First-principles data

According to DFT-PBEsol, Ti2Co7 [Fmmm] has an electronic DOS in a window of about ±0.2 eV centered on the Fermi energy of 1.362 states/eV per atom, an electron spin polarization in an energy window around EF of -52.80 %, a polycrystalline shear modulus in the Voigt-Reuss-Hill approximation of 72.71 GPa, a Hill Young's modulus EH of 195.8 GPa, a highest spin moment of any atom of 1.314 μB and a ν (Hill average) of 0.346.
At the r2SCAN+D4+SOC level, Sb substituting for Zn (site 1 of 4) in Cd2Zn4SeTe5 [P1] (1 in 8) shows a calculated largest Eg near the Fermi energy of 0.329 eV and a calculated energy gap between occupied and unoccupied states of 0.000 eV.
At the r2SCAN+SOC level, a V_P× center (site 2 of 3) in ordered GaP₀.₆₂₅Sb₀.₃₇₅ [R3] (32-atom supercell, elemental reference states) (remark: doubtful: it includes the strain energy of another functional's geometry) shows a ΔEf of 1.6 eV.
According to DFT-PBEsol, the (112̄0) facet of Y₃Sc₂ intermetallic [R3̄m] (film thickness 5.1 Å) has a work function Φ of 3.0 eV.
According to DFT-r2SCAN, the (110) facet of Sc₈FeCu₂ intermetallic [C2/m] (film thickness 13.4 Å) has a calculated energy gap of 0.0 eV.
At the DFT-r2SCAN level, copper hafnium arsenide (Cu₂HfAs₂) [P3̄m1] shows an electronic DOS in a window of about ±0.4 eV centered on the Fermi energy of 0.172 states/eV per atom.
According to HISS, the (110) facet of lithium gallium silicide (LiGaSi) [F4̄3m] (film thickness 4.1 Å) has an electron affinity of 3.3 eV.
At the DFT-r2SCAN level, a Co_Cu center in copper(II) molybdate-III (1 out of 4) (remark: not the ground state) shows a lattice constant a of 4.681 angstrom, a b lattice parameter of 4.879 angstrom, a length of lattice vector c of 5.791 angstrom, an avg. dopant–NN distance (4 neighbors) of 2.000 angstrom and a change in average atomic volume of -1.682 %.
According to HISS, a Vac_Se× center (site 3 of 3) in a sheet of vanadium selenide (V₂Se₃) (30-atom supercell) has a calculated largest Eg near the Fermi energy of 0.359 eV and a calculated energy gap between occupied and unoccupied states of 0.359 eV.
According to DFT-HSE06, an Ag_Si center in orthorhombic beryllium silicon nitride (1 out of 8) has a calculated largest Eg near the Fermi energy of 3.982 eV, a calculated energy gap between occupied and unoccupied states of 1.655 eV, a net spin magnetic moment per cell of 3 μB and a highest spin moment of any atom of 0.516 μB.
According to DFT-PBEsol, ordered SrMg₀.₅Zn₀.₅ [Fm3̄m] has a cell volume per atom of 31 Å³ per atom.
According to DFT-HSE06, a N_O center in CaOF [C2/m] (with 25% nitrogen) has a calculated largest Eg near the Fermi energy of 2.342 eV, a calculated energy gap between occupied and unoccupied states of 2.342 eV, a net spin magnetic moment per cell of 1 μB and a highest spin moment of any atom of 0.379 μB.
At the rev-vdW-DF2 level, a 2D sheet of sodium platinum iodide (Na₂PtI₆) [R3̄] (1L nanosheet) shows a calculated energy gap of 1.4 eV.
At the r2SCAN+SOC level, Pb substituting for Si in Zr2Si [I4/mcm] (1 in 8) shows an electronic DOS in a window of about ±0.4 eV centered on the Fermi energy of 0.535 states/eV per atom.
At the DFT-PBEsol level, SrSnS2 [Pmn21] shows a lattice constant a of 4.142 angstrom, a b lattice parameter of 11.78 angstrom, a length of lattice vector c of 4.173 angstrom, a crystal density of 4.410 g/cm³, a mean nearest-neighbour distance of 2.858 angstrom and a min. internuclear distance of 2.782 angstrom.
At the DFT-HSE06 level, the (100) facet of cadmium zinc telluride (Cd₂ZnTe₃) [C2] (film thickness 20.2 Å) shows a surface formation energy of 0.2 J m-2.